Calculated properties

Task: estimate the r2SCAN result for AuCo₂Ti₃ in #123.
Answer: density of electronic states at ε_F 0.72 per eV per atom

Task: estimate the r2SCAN result for CuPt₂Sc in #139.
Answer: density of electronic states at ε_F 0.32 per eV per atom

Task: estimate the r2SCAN result for Ga₈Cu₃Y₃ in #71.
Answer: density of electronic states at ε_F 0.29 per eV per atom

Q: What does r2SCAN give for Ti2As in Pnma?
A: The density of electronic states at ε_F is 0.78 per eV per atom.

Q: What does r2SCAN give for Ta8Nb2Au in C2/m?
A: The density of electronic states at ε_F is 0.81 per eV per atom.

Q: What does r2SCAN give for Rh₅Hf₄Y in #123?
A: The density of electronic states at ε_F is 0.65 per eV per atom.

Q: What does r2SCAN give for In₃Hf₁₂Mg in #123?
A: The density of electronic states at ε_F is 0.85 per eV per atom.

Task: estimate the r2SCAN result for Ga₂Ni₄Sc in #69.
Answer: density of electronic states at ε_F 0.76 per eV per atom

Task: estimate the r2SCAN+rVV10 result for Y₂CaSrSe₄ in #10.
Answer: density of electronic states at ε_F 0.37 per eV per atom

Q: What does r2SCAN+rVV10 give for ScBa₂Sb₂ in #72?
A: The density of electronic states at ε_F is 0.29 per eV per atom.

Task: estimate the r2SCAN result for CaAu3Ge in I4mm.
Answer: density of electronic states at ε_F 0.36 per eV per atom

Task: estimate the r2SCAN result for TaW2Mo in F-43m.
Answer: density of electronic states at ε_F 0.44 per eV per atom